DFT-r2SCAN predicts that La2Ni3MnSi4 (P-4m2) has a second-order elastic constant C$_{13}$ of 85.89 GPa, a second-order elastic constant C$_{33}$ of 174.5 GPa, a second-order elastic constant C$_{44}$ of 88.26 GPa, a highest spin magnetic moment among all atomic sites of 3.531 Bohr magnetons, a polycrystalline Poisson's ratio ν (Hill average) of 0.264 and a polycrystalline longitudinal sound velocity of 5.685 km/s.

DFT-PBEsol predicts that CuAgK$_2$Te$_2$ (P-6m2, no. 187) has a second-order elastic constant C$_{13}$ of 11.25 GPa, a second-order elastic constant C$_{33}$ of 28.83 GPa, a second-order elastic constant C$_{44}$ of 12.49 GPa, a polycrystalline Poisson's ratio ν (Hill average) of 0.255, a polycrystalline longitudinal sound velocity of 3.357 km/s and a speed of sound (shear waves, polycrystal) of 1.924 km/s.

DFT-PBEsol gives AgSr$_2$LiP$_2$ (P-6m2, no. 187) a second-order elastic constant C$_{13}$ of 28.37 GPa, a second-order elastic constant C$_{33}$ of 76.73 GPa, a second-order elastic constant C$_{44}$ of 37.05 GPa, a polycrystalline Poisson's ratio ν (Hill average) of 0.214, a polycrystalline longitudinal sound velocity of 4.978 km/s and a speed of sound (shear waves, polycrystal) of 3.002 km/s.

DFT-r2SCAN gives BiTi$_2$As (R-3m, no. 166) a second-order elastic constant C$_{13}$ of 73.37 GPa, a second-order elastic constant C$_{33}$ of 155.1 GPa, a second-order elastic constant C$_{44}$ of 70.37 GPa, a polycrystalline Poisson's ratio ν (Hill average) of 0.280, a polycrystalline longitudinal sound velocity of 4.626 km/s and a speed of sound (shear waves, polycrystal) of 2.558 km/s.

PBEsol+D3 predicts that CdMgSi$_2$As$_4$ (I-4, no. 82) has a second-order elastic constant C$_{13}$ of 60.80 GPa, a second-order elastic constant C$_{33}$ of 80.85 GPa, a second-order elastic constant C$_{44}$ of 44.18 GPa, a polycrystalline Poisson's ratio ν (Hill average) of 0.318, a polycrystalline longitudinal sound velocity of 4.991 km/s and a speed of sound (shear waves, polycrystal) of 2.579 km/s.

DFT-PBEsol gives RuSi (P4/nmm) a second-order elastic constant C$_{13}$ of 149.1 GPa, a second-order elastic constant C$_{33}$ of 357.1 GPa, a second-order elastic constant C$_{44}$ of 90.79 GPa and a polycrystalline Poisson's ratio ν (Hill average) of 0.343.

DFT-PBEsol predicts that Zn$_3$Cu$_2$MgO$_6$ (P31m, no. 157) has a second-order elastic constant C$_{13}$ of 115.7 GPa, a second-order elastic constant C$_{33}$ of 202.7 GPa, a second-order elastic constant C$_{44}$ of 23.07 GPa, a highest spin magnetic moment among all atomic sites of 0.587 Bohr magnetons, a polycrystalline Poisson's ratio ν (Hill average) of 0.408 and a polycrystalline longitudinal sound velocity of 5.795 km/s.

DFT-PBEsol predicts that Au$_2$V (P6/mmm, no. 191) (remark: not the ground state; doubtful) has a second-order elastic constant C$_{13}$ of 71.57 GPa, a second-order elastic constant C$_{33}$ of 455.0 GPa, a second-order elastic constant C$_{44}$ of 23.35 GPa, a polycrystalline Poisson's ratio ν (Hill average) of 0.383, a polycrystalline longitudinal sound velocity of 4.117 km/s and a speed of sound (shear waves, polycrystal) of 1.791 km/s.

DFT-r2SCAN predicts that GaIn$_2$PAs$_2$ (I-4m2, no. 119) has a second-order elastic constant C$_{13}$ of 49.27 GPa, a second-order elastic constant C$_{33}$ of 99.53 GPa, a second-order elastic constant C$_{44}$ of 46.25 GPa, a polycrystalline Poisson's ratio ν (Hill average) of 0.268, an empirically estimated Vickers hardness of 5.411 GPa and a polycrystalline longitudinal sound velocity of 4.667 km/s.

DFT-PBEsol predicts that Nb$_2$CrCN$_2$ (I4/mmm, no. 139) has a second-order elastic constant C$_{13}$ of 129.9 GPa, a second-order elastic constant C$_{33}$ of 359.0 GPa, a second-order elastic constant C$_{44}$ of 95.47 GPa, a highest spin magnetic moment among all atomic sites of 1.710 Bohr magnetons, a polycrystalline Poisson's ratio ν (Hill average) of 0.279 and a polycrystalline longitudinal sound velocity of 7.711 km/s.

DFT-r2SCAN predicts that Al$_3$NiAg$_2$Mo$_2$ (P4mm, no. 99) has a second-order elastic constant C$_{13}$ of 100.6 GPa, a second-order elastic constant C$_{33}$ of 217.5 GPa, a second-order elastic constant C$_{44}$ of 68.84 GPa, a highest spin magnetic moment among all atomic sites of 0.973 Bohr magnetons, a polycrystalline Poisson's ratio ν (Hill average) of 0.311 and a polycrystalline longitudinal sound velocity of 5.639 km/s.

DFT-PBEsol predicts that Pt$_4$FeMn$_3$ (P4/mmm, no. 123) (remark: not the ground state) has a second-order elastic constant C$_{13}$ of 175.9 GPa, a second-order elastic constant C$_{33}$ of 270.1 GPa, a second-order elastic constant C$_{44}$ of 112.0 GPa, a highest spin magnetic moment among all atomic sites of 3.721 Bohr magnetons, a polycrystalline Poisson's ratio ν (Hill average) of 0.318 and a polycrystalline longitudinal sound velocity of 4.332 km/s.

rev-vdW-DF2 predicts that Sc$_2$S$_2$Se (R-3m, no. 166) has a second-order elastic constant C$_{13}$ of 12.73 GPa, a second-order elastic constant C$_{33}$ of 43.78 GPa, a second-order elastic constant C$_{44}$ of 10.01 GPa and a polycrystalline Poisson's ratio ν (Hill average) of 0.257.

DFT-PBEsol predicts that Rb2MgCl2Br2 (I4/mmm) has a second-order elastic constant C$_{13}$ of 10.45 GPa, a second-order elastic constant C$_{33}$ of 36.46 GPa, a second-order elastic constant C$_{44}$ of 5.03 GPa, a polycrystalline Poisson's ratio ν (Hill average) of 0.300, a polycrystalline longitudinal sound velocity of 3.178 km/s and a speed of sound (shear waves, polycrystal) of 1.699 km/s.

DFT-PBEsol gives Ni$_5$Fe$_3$ (R-3m, no. 166) a second-order elastic constant C$_{13}$ of 112.0 GPa, a second-order elastic constant C$_{33}$ of 428.2 GPa, a second-order elastic constant C$_{44}$ of 83.95 GPa, a highest spin magnetic moment among all atomic sites of 2.487 Bohr magnetons, a polycrystalline Poisson's ratio ν (Hill average) of 0.300 and a polycrystalline longitudinal sound velocity of 6.168 km/s.

DFT-PBEsol predicts that Rb2GeSe2O8 (R-3m) has a second-order elastic constant C$_{13}$ of 25.70 GPa, a second-order elastic constant C$_{33}$ of 81.72 GPa, a second-order elastic constant C$_{44}$ of 18.17 GPa, a polycrystalline Poisson's ratio ν (Hill average) of 0.289, a polycrystalline longitudinal sound velocity of 4.074 km/s and a speed of sound (shear waves, polycrystal) of 2.221 km/s.